Computed values

| crystal | symmetry | case | theory | remark | result |
|---|---|---|---|---|---|
| aqueous [Ca(C6H5O2)(H2O)5]⁺ | - | pentagonal bipyramidal, singlet, ligand bound by 1 phenolic O and 1 phenolic OH, protonated at coordinated phenolic O; ligand, in any protonation state: catecholate | ωB97M-V/SMD//B3LYP-D4 with no outer waters | - | E$_{HOMO}$ -7.622 eV; lowest virtual orbital energy ε$_L$ (possibly a diffuse state) 0.404 eV; solvation energy from a continuum solvent model -327.1 kJ mol⁻¹; dipole moment relative to the centre of mass 17.72 D |
| bare Co(0001) | - | reaction W(CO)6 → W(CO)5* + CO* (dissociative adsorption), 0.84 nm² cell | r²SCAN+rVV10 | - | Bader charge on the reacting Co atom in the transition state 0.10 e; Bader charge on the reacting W atom in the transition state 1.64 e; Bader charge on the reacting C atom in the transition state 0.76 e |
| 4H-silicon carbide | - | H in an interstitial position adjacent to vanadium on the Si site, 4H polytype, charge -1, nearly C3v symmetry, local vibrational mode: the 2nd highest of 3 | HSE06 at r²SCAN's lattice | - | vibrational frequency in the harmonic approximation 1248 cm⁻¹ |
| the aqueous cleavage of the Si-H bond of Si(SiH3)3-H (a cluster model of silicon) by OH⁻ | - | 1 further explicit water, etchant at 1 mol/L, associative path | r²SCAN-D4/SMD//B3LYP-D4 | this method missed its lab check; with so few waters the barrier may be far off | ΔG‡(25 °C, largest rise from reactants or any earlier minimum) 47.5 kJ mol⁻¹; log10 of the reaction rate per bond in 1/s from the Eyring equation at 25 °C with 1 M etchant 4.5 |
| fluorinated monoclinic HfO2(001), with 7.6 bridging F per nm² | - | surface Hf atom (bonded to 4 O and 2 F, and to O of the adsorbate; 1.0 Å below the adsorbate-free surface's top heavy atom) beside intact adsorbed H2O2, coverage 0.95 per nm² | PBEsol ΔSCF on r²SCAN+rVV10 geometries | its lab check passed, but had no case like this; one of several forms of this termination; the surface is metastable, as it has a lower form; its calibration, in a metal, may not carry over; less sure for a transition metal in a compound | Hf 4f7/2 binding energy (referenced to the vacuum level of the adsorbate-free surface, calibrated to one measured line) 22.35 eV |
| bixbyite indium(III) oxide | Ia$\bar{3}$ | Zn–Ge defect pair (ZnIn–GeIn), in its lowest form at each charge | DD-r²SCAN | not checked against measurements | V$_{rel}$ (q = 0) -14.2 Å³; minimum dE_f/dε over defect orientations for biaxial tensile strain in the (001) plane, charge state 0 143 meV/%; largest (most positive or least negative) strain derivative of the formation energy among defect orientations, (001) biaxial tension, q = 0 174 meV/%; strain derivative of the defect formation energy for uniaxial stress along [110] (tensile strain positive), charge state 0, minimum over defect orientations 31 meV/%; dE_f/dε for uniaxial stress ∥ [110] (ε > 0 in tension, q = 0, max. over orientations) 89 meV/% |
| amorphous 1:4:1 indium-gallium-zinc oxide | - | Ga atom (bonded to 4 O; 3.38 Å from the defect) at interstitial H (charge -1; as a hydroxyl; nearest metals Ga at 2.4 Å, In at 2.7 Å, Ga at 3.0 Å, Ga at 3.3 Å and Ga at 3.4 Å) | HSE06 on r²SCAN geometries | such values missed their lab check; a learned potential made the glass; metals trap two of the electrons, and in HSE06 such forms are almost never as stable as charge +1; includes a lasting rearrangement of the glass | C_Q (e²qQ/h) of ⁷¹Ga 32.4 MHz |
| homogeneous gas-phase protolytic reaction between RhHCl$_2$ and H$_2$ producing RhH$_2$Cl and HCl | - | - | ωB97X-D3(BJ) | - | length of the first reactant's rhodium–chlorine bond undergoing reaction 2.19 Å; Mayer's bond order for the reacting rhodium-chlorine bond in the first-listed reactant 1.07; Hirshfeld atomic charge on rhodium in reactant 1 0.44 e; H-H bond length (reacting bond, second reactant) 0.76 Å; second-reactant H–H Mayer bond order for the bond that reacts 1.00 |
| a-InGaO (In:Ga = 1:2) | - | Ga atom (bonded to 5 O at 1.88 to 2.06 Å), defect-free, quenched sample 5 | HSE06 on r²SCAN geometries | such values missed their lab check; a learned potential made the glass | C_Q (e²qQ/h) of ⁷¹Ga 7.7 MHz |
| hexagonal zirconium | P6$_3$/mmc | substitutional Mg (MgZr) | RPBE on r²SCAN geometries | not checked against measurements | solution energy of Mg relative to bulk Mg 0.11 eV |
| zircon-type ZrSiO$_4$ | - | La–La defect pair (LaZr–LaZr), charge -1, spin 1/2, about Cs symmetry, nucleus: Zr with 8 O at 2.08 to 2.32 Å, 4.53 Å from the atom with the most spin | HSE06 hybrid DFT | - | e²qQ/h (⁹¹Zr) -22.3 MHz; electric field gradient asymmetry parameter 0.25; Voronoi spin population of the atom -0.005 electrons; p contribution to the site's PAW-sphere spin magnetisation 0.001 electrons; atomic d spin population ρ$_d$ (PAW sphere) -0.006 electrons |
| a-InZnO (In:Zn = 1:3) | - | Zn atom (bonded to 4 O; 3.62 Å from the defect) at an O vacancy (charge 0; the missing O was bonded to 2 In and 2 Zn; nearest metals In at 1.5 Å, In at 2.0 Å, Zn at 2.5 Å, Zn at 2.9 Å and Zn at 3.0 Å) | r2SCAN meta-GGA | not checked against measurements; a learned potential made the glass; includes a lasting rearrangement of the glass; with the core hole its sign may differ | ΔE$_B$(Zn 1s, initial state) with respect to the pristine-film Zn average -0.15 eV; initial-state ΔBE(Zn 1s) vs. the same atom without the defect 0.05 eV |
| elementary step AlH$_3$(N(CH$_3$)$_3$)(ads) → AlH$_3$(ads) + N(CH$_3$)$_3$(ads) on Ir(111) bearing a Cl precoverage of 6.8 nm⁻² | - | 1.03 nm² cell | optB88-vdW//rev-vdW-DF2 | the same calculation in rev-vdW-DF2 missed its lab check on clean surfaces' barriers; an adsorbed state may be short-lived; it may split as it lands; only an estimate, as no saddle converged | activation energy (E$_a$) relative to the adsorbed reactant state 2.03 eV |
| interstitial H in amorphous Sn-Zn oxide (Sn:Zn = 2:1) | - | 12 sampled sites that can trap electrons, Fermi level at the conduction band minimum | DD-PBE0 | a learned potential made the glass; not checked against measurements | fraction of sites with stable charge state +1 83 %; fraction of sites with stable charge state -1 17 % |
| Al(C2H5)2Cp adsorbed on Al-terminated NiAl(100) | - | - | RPBE//rev-vdW-DF2 | the same calculation in rev-vdW-DF2 missed its lab check on binding energies; an adsorbate's ring lies on the surface, and has nearly left its metal | ΔG of adsorption at 200 °C and a pressure of 10 Pa, harmonic adsorbate model 0.39 eV; ΔG of adsorption at 300 °C and a pressure of 10 Pa, harmonic adsorbate model 0.73 eV; ΔG of adsorption at 400 °C and a pressure of 10 Pa, harmonic adsorbate model 1.06 eV |
| unpassivated a-InGaZnO$_4$ | - | recoil ejection of O from the surface, kick along the outward normal to the O atom, which has 1 O-Zn and 2 O-Ga bonds to the surface and lies 0.90 Å below the highest atom, 1.16 nm² cell at 0 K, one trajectory after a recoil of 8.014 eV | r²SCAN molecular dynamics | a learned potential made the glass | restoring force on the oxygen atom at t = 5.57 fs 3.51 eV/Å; restoring force on the oxygen atom at t = 11.88 fs 5.53 eV/Å; restoring force on the oxygen atom at t = 18.79 fs 5.18 eV/Å; restoring force on the oxygen atom at t = 31.23 fs 1.20 eV/Å; restoring force on the oxygen atom at t = 47.81 fs 0.54 eV/Å; restoring force on the oxygen atom at t = 68.81 fs 0.19 eV/Å |
| tetragonal vanadium trialuminide | I4/mmm | disorder due to antisite defects, D022 structure, long-range order parameter 0.75, where 1 is ordered and 0 random, begun with parallel moments, atoms at rest, averaged over directions, two spin channels in parallel | PBEsol + Kubo-Greenwood | not checked against measurements; spin mixing could raise it; unreliable and perhaps mostly an artifact, as the method gives even the perfect crystal a sizable resistivity; the host has few or slow carriers, so it may be off severalfold | residual resistivity ρ$_0$ 250 micro-ohm cm |
| luzonite AlAs$_4$Ga$_3$ | - | Au on the Ga site (AuGa), an ordered alloy | r²SCAN with HSE06 band edges | not converged with the cell's size; spin-orbit coupling matters here, and is left out; less sure for a partly filled d or f shell; a lower state may be missing | E(−/0) - E$_{VBM}$ 0.44 eV; E$_{CBM}$ - E(−/0) 1.23 eV |
| layered hexagonal (held flat) Al0.75Sc0.25N with Si on 6.25% of the cation sites and compensating vacancies on 2.08% of the cation sites | - | clamped to the wurtzite phase's (0001) plane at 0% biaxial strain, one quasi-random Al32Sc12Si3N48 cell | r²SCAN+rVV10 | not checked against measurements | film energy relative to the wurtzite-type film 284.1 meV per formula unit |
| indium(III) phosphide | - | diffusion of the Sc$_\text{In}$-V$_\text{In}$ complex, path: the lowest for long-range travel, charge -3 | HSE06 hybrid DFT | a rival form or path lies close; the same calculation in r2SCAN missed its lab check | lowest principal value of the elastic dipole difference, saddle point minus orientation-averaged ground state (positive = expansive) -4.9 eV; middle principal value of the elastic dipole difference between the transition state and the orientational average of the ground state, positive for expansion 0.0 eV; largest principal value of the saddle-point elastic dipole tensor relative to the orientationally averaged ground-state dipole tensor (positive for lattice expansion) 3.7 eV |
| alpha-Al2O3 | R-3c | Tc on Al's site, charge +1, spin 3/2, about C3 symmetry, nucleus: Al with 6 O at 1.85 to 1.97 Å, 3.3 Å from the atom with the most spin, mean of 3 alike | DD-PBE0 on HSE06 geometries | the isotropic part lacks core polarization | isotropic hyperfine parameter a for ²⁷Al 4.12 MHz; ²⁷Al anisotropic hyperfine constant b (A∥ = a + 2b) 0.77 MHz |
| gas-phase ion-pair formation e⁻ + GaCl(NMe2)2 → GaCl(NMe2)⁻ + NMe2⁺ (rearranged) + e⁻ | - | - | PBE0-D3(BJ)//ωB97X-D3(BJ) | not checked against measurements | thermodynamic threshold energy at 0 K 6.56 eV |
| β-Si3N4 | P63/m | Tc on Si's site, charge +2, spin 1/2, about Cs symmetry, nucleus: N with 2 Si at 1.78 to 1.81 Å and 1 Tc at 1.82 Å, 1.82 Å from the atom with the most spin, mean of 2 alike | HSE06 hybrid DFT | - | smallest-magnitude principal value of the ¹⁴N hyperfine tensor -0.02 MHz; ¹⁴N principal hyperfine coupling constant (middle by magnitude) -4.31 MHz; largest-magnitude principal component of the nitrogen-14 hyperfine interaction -7.59 MHz; core contribution to A$_{iso}$(¹⁴N) 0.57 MHz |
| heavily lead-doped 3C-SiC (F-43m, doping concentration 1.5×10²¹ cm⁻³, 3.12% Si-site substitution) | - | periodic array of neutral dopants, at the undoped r2SCAN lattice | r2SCAN meta-GGA | not checked against measurements | average linear lattice strain if the cell were allowed to relax 0.637 %; (Δa/a)/N$_{dopant}$ 4.21 Å³; calculated E$_g$(strained) − E$_g$(unstrained) for the dopant-induced lattice strain alone 0.012 eV |